With r2SCAN, we obtain for an O atom (bonded to 3 In and 1 Ga at 1.89 to 2.41 Å) in amorphous In-Ga-O with In:Ga = 2:1 (non-defective cell, melt-quench realization 3) (remark: such values missed their lab check; a learned potential made the glass) a NQCC C_Q for ¹⁷O of 2.89 MHz and an electric field gradient asymmetry parameter of 0.40.

Calculations on the band of the C-H stretch of CH3 bonded to N (the lower in wavenumber of 2 such; 3 modes per cell) at the reacting site after the step Hf(NMe2)4 → Hf(NMe2)3* + NMe2* on clean (111) surface of iridium (cell area 1.0 nm²) with PBEsol (remark: not checked against measurements; the product may have lower forms) yield an IR band intensity per simulation cell (electric field along the surface normal) of 1.0 km/mol.